Computed values

Compound; System; Functional; Remark; Static relative permittivity ε_r normal to c at constant strain; Static dielectric constant parallel to c at constant strain, ε_∥^S
wurtzite ZnO:Y with 12.5% cation-site substitution and 6.25% of cation sites vacant for charge compensation; stress-free, one quasi-random Zn39Y6O48 cell; HSE06 hybrid DFT; not checked against measurements; 10.56; 10.50
wurtzite-type ZnO with cobalt substituted on 25% of the cation sites; stress-free, one quasi-random Zn36Co12O48 cell; HSE06 hybrid DFT; "not checked against measurements; an electronic state is unsure"; 8.08; 8.84
wurtzite-type AlN with iron substituted on 8.33% of the cation sites; stress-free, one quasi-random Al44Fe4N48 cell; r2SCAN meta-GGA; -; 8.28; 9.80
wurtzite-type GaN with lutetium substituted on 33.3% of the cation sites; (0001) film at +2% biaxial strain, one quasi-random Ga32Lu16N48 cell; DFT-LDA; not checked against measurements; 11.22; 14.86
wurtzite GaN with Cr on 16.7% of the cation sites; stress-free, one quasi-random Ga40Cr8N48 cell; HSE06 hybrid DFT; "not checked against measurements; the cell is held, and may deform if free"; 11.03; 11.52